Computed values

[r2SCAN+rVV10] Lu3Cu3Sb4 [I-43d], elements: metals (remark: another defect is cheaper): minimum site-exchange energy of two unlike atoms = 4.62 eV
[the study of adsorption in the RPA (on RPBE's orbitals and structures)] intermetallic NiPtCuIn(111) slab [Pmmm], sites: 2: E_top − E_other for CO (RPA, most favorable other site) = -0.11 eV
[r2SCAN+rVV10] Cd3MgSb8Si2Br16 [P-3m1]: density = 4.51 g/cm3, decomposition energy (negative if stable) = 36 meV per atom, cohesive energy (E_coh) = 2.80 eV atom⁻¹
[r2SCAN+rVV10] RbK2Ta(O2)4 [I-42m]: rigidity modulus = 20 GPa, Young's modulus = 52 GPa
[r²SCAN] CaTa2N2 (calcium tantalum nitride) [R-3m], (01-15) slab: WF = 2.9 eV
[HSE] In7Te10 (indium telluride) [R32]: theoretical lowest direct bandgap = 1.73 eV
[GGA-PBEsol] TiZr2HfC2N2 [Cmmm], H in an interstitial position: E_b of one added H atom = -0.96 eV, effective volume of one added hydrogen atom = 2.9 Å3, net spin moment change of the simulation cell after inserting one hydrogen atom = 0.00 μ_B
[r²SCAN] TaIn [P4/nmm], no spin: theoretical band-gap energy = 0.0 eV
[HSE] SnHgCu2Se2S2 [C2]: atomic volume = 23 Å3/atom
[r²SCAN] Ru3IrTe8 (ruthenium iridium telluride) [R-3], H in an interstitial position: E_b of one added H atom = -1.02 eV, effective volume of one added hydrogen atom = 3.8 Å3, net spin moment change of the simulation cell after inserting one hydrogen atom = 0.00 μ_B
[r2SCAN+rVV10] As2Te2Se [R-3m], neutral Te-site vacancy: change in total cell magnetization due to one vacancy = 0.00 μ_B
[r2SCAN+rVV10] CdSrGeS4 [Ama2]: atomic volume = 24 Å3/atom